Calculated properties

A neutral Zr-on-Pt antisite (site 2 of 4) in ZrTi3Pt4Si4 (Pm) (24-atom cell, from the pure elements) was studied in r2SCAN+SOC, where its energy of formation equals 2.71 eV.